First-principles data

With HSE06 on r2SCAN geometries, we obtain for an O atom (bonded to 3 In; 3.12 Å from the defect) at an O vacancy (charge +2; the missing O was bonded to 2 In and 1 Ga; nearest metals Ga at 2.6 Å, In at 2.6 Å, In at 2.8 Å, In at 3.2 Å and In at 3.4 Å) in amorphous In-Ga oxide (In:Ga = 2:1) (remark: such values missed their lab check; a learned potential made the glass; includes a lasting rearrangement of the glass) a NQCC C_Q for ¹⁷O of 6.12 MHz.
With LAK on r2SCAN geometries, we obtain for an O atom (bonded to 4 In at 2.11 to 2.52 Å) in amorphous In-Ga-Zn-O (In:Ga:Zn = 3:1:1) (quenched structure 8, no defects) (remark: such values missed their lab check; a learned potential made the glass) a NQCC C_Q for ¹⁷O of 2.86 MHz.